First-principles data

| crystal | space group | system | method | density of states within about 0.2 eV of the Fermi level [states/eV per atom] |
|---|---|---|---|---|
| orthorhombic Zr6NO2 (001) surface | Pnnm, No. 58 | 4.9 Å thick | r2SCAN meta-GGA | 0.659 |
| TiV2Mo | - | (110) film, about 9 Å thick, with Zr for the outermost Ti | HISS | 0.972 |